| compound | symmetry | case | measured | method | remark | result |
|---|---|---|---|---|---|---|
| Ag7Mn | Fm-3m | - | - | r2SCAN meta-GGA | - | density ρ 9.79 g/cm^3; E_compound − E_competing phases 42 meV atom⁻¹; cohesive energy (E_coh) 2.88 eV per atom; DOS at the Fermi level 0.33 per eV per atom |
| CoSe | F-43m | - | - | r2SCAN, Reuss's bound at 300 K | - | bulk modulus in the Reuss approximation at T = 300 K from the r2SCAN meta-GGA 60.0 GPa |
| TaTiB2(1 0 -1) surface | P21/m | - | - | r2SCAN meta-GGA | - | specific surface energy 3.4 J/m2 |
| Mo2Co | I4/mcm | start: r²SCAN | - | G0W0@r2SCAN | - | hot-electron lifetime at 2 eV (G0W0) 6.2 fs; electron IMFP at 2 eV (G0W0) 2.0 nm; inelastic lifetime τ of 2 eV holes in the G0W0 approximation 5.0 fs; inelastic mean free path (IMFP) of 2 eV holes from G₀W₀ 1.1 nm; electron IMFP at 5 eV (G0W0) 1.0 nm |
| CuDyO3 | Pnma | - | - | r2SCAN+U+rVV10 | 4f moments left out | magnetization M 0.0 μB/atom |
| Pt2PdTe3(10-16) surface | P63/mmc | - | - | r2SCAN+rVV10 | - | work function φ 4.9 eV |
| cubic perovskite VSrO3 | - | - | - | r2SCAN meta-GGA | - | density ρ 5.47 g/cm^3; E_compound − E_competing phases -15 meV atom⁻¹; cohesive energy (E_coh) 6.04 eV per atom; DOS at the Fermi level 0.27 per eV per atom |
| Mg2Si5O12 | P2/c | - | - | r2SCAN, of the electrons alone, at long wavelengths | - | linear birefringence 0.013; index of refraction (n) 1.605 |
| SnPtO4 | I41md | - | - | r2SCAN meta-GGA | - | largest principal value of the r2SCAN BTE lattice thermal conductivity tensor at 300 K 25.08 W/m-K |
| Cr3CN2 | P4/mmm | - | - | r2SCAN meta-GGA | - | atomic volume 10 A^3/atom |
| CaTiO3 | R-3c | - | CaTiO3 (Pnma): band gap 3.6 eV (approximate) | r2SCANh | - | computed band gap 3.6 eV |
| copper titanate (CuTiO3) | P-1 | gap: HSE06, wavelength: 193, period: 100, width: 30, height: 150 | - | an index that was given by hand | with an index that was given by hand | extinction ratio of the wire-grid polariser at a wavelength of 193 nm 62.2 dB; WGP transmission T (λ = 193 nm) 28 %; optical constant n of the film at a wavelength of 193 nm 2.22; imaginary refractive index k of the film at 193 nm 1.17 |
| Bi5MgHo3 | P63/mcm | - | - | r2SCAN meta-GGA | 4f moments left out | magnetization M 0.0 μB/atom |
| ScIrAl | Cmcm | (021) surface | - | r2SCAN meta-GGA | - | specific surface energy 1.6 J/m2 |
| Lu2Sc2Ag3Al | P-4m2 | - | - | DFT (PBEsol) | - | atomic volume 20 A^3/atom |
| Sc4TiO8 | Cm | - | - | DD-r2SCANH | - | computed band gap 5.9 eV |